Computed values

Formula	Theory	Remark	Enthalpy change of the reaction at 298 K [eV]
reaction Mo(PF3)6(gas) + 4 SiH3Cl(gas) ⟶ MoSi2(solid) + 6 PF3(gas) + 2 SiCl2(gas) + 6 H2(gas)	ωB97M-V with measured sublimation enthalpies and rev-vdW-DF2's formation energy of the solid	this method missed its lab check	3.27